Simulation summary

| Compound | Space group | Theory | Mean density of states in a window of roughly ±0.4 eV centred on E_F [states/eV per atom] |
|---|---|---|---|
| hexagonal CoSe | P6_3/mmc | PBEsol | 0.923 |